Simulation summary

Task: estimate the DFT (PBEsol) result for the V₂NiSi₂ (0 0 1) surface (C2/m, monoclinic) (7.6 Å thick).
Answer: work function φ 4.36 eV

Task: estimate the rVV10 result for VNi14Ge (P4/mmm).
Answer: electronic density of states near the Fermi level (within about 0.4 eV) 1.412 states/eV per atom, spin polarization near EF -30.54 % and maximum atom-resolved spin moment 0.558 Bohr magnetons

Task: estimate the DFT (r2SCAN) result for a neutral palladium vacancy defect (next to 2 Au, 2 Fe and 8 Pd) in Fe₂Pd₆Au (Fmmm, orthorhombic) (27-atom supercell, referenced to the pure elements).
Answer: E_form 1.34 eV

Task: estimate the hybrid DFT (HSE06) result for a neutral Zn interstitial in BaSrZn2SiSn (P3m1) (24-atom cell, from the pure elements) (remark: doubtful: it includes the strain energy of another functional's geometry).
Answer: E_form 0.93 eV

Q: What does r2SCAN+rVV10 give for substitutional aluminum on the germanium site in Y₅Ge₃ (P6₃/mcm, hexagonal) (sublattice concentration 1/12)?
A: The electronic density of states near the Fermi level (within about 0.4 eV) is 0.536 states/eV per atom.

Task: estimate the rev-vdW-DF2 result for the SrAg₂GaSi (1 0 0) surface (I4mm, tetragonal) (4.4 Å thick) (remark: doubtful).
Answer: electronic density of states near the Fermi level (within about 0.2 eV) 0.462 states/eV per atom

Q: What does r2SCAN+rVV10 give for the (100) surface of ScTaCo2Bi2 (Pmn21) (8.6 Å film)?
A: The valence band maximum below the vacuum level is 4.24 eV.

Task: estimate the DFT (PBEsol) result for the SrPd₂Sb (1 0 0) surface (Pnma, orthorhombic) (3.9 Å thick).
Answer: electronic density of states near the Fermi level (within about 0.2 eV) 0.853 states/eV per atom

Q: What does hybrid DFT (HSE06) give for NiAg₂Al₅ (R3m, rhombohedral)?
A: The electronic density of states near the Fermi level (within about 0.2 eV) is 0.336 states/eV per atom.

Q: What does DFT (PBEsol) give for Ti2Pt3 (Cmcm) (remark: without LO-TO splitting)?
A: The highest optical phonon frequency at Γ is 293 1/cm.

Task: estimate the hybrid DFT (HSE06) result for substitutional platinum on the copper site in chalcostibite CuSbS₂ (sublattice concentration 1/8).
Answer: calculated largest Eg near the Fermi energy 0.791 eV and calculated energy gap between occupied and unoccupied states 0.000 eV
Experimentally, undoped CuSbS2 (Pnma) has a band gap of 1.5 eV (approximate).

Q: What does HSE06+D3(BJ) give for a neutral selenium vacancy defect (site 3 of 3) in Ga₈Te₄Se₃S (P1, triclinic) (32-atom supercell, referenced to the pure elements) (remark: doubtful: it includes the strain energy of another functional's geometry)?
A: The E_form is 3.38 eV.